DFT results

When the (111) TbFe4Al8 surface (#139) is calculated with r2SCAN, the surface energy is 1.79 J m⁻².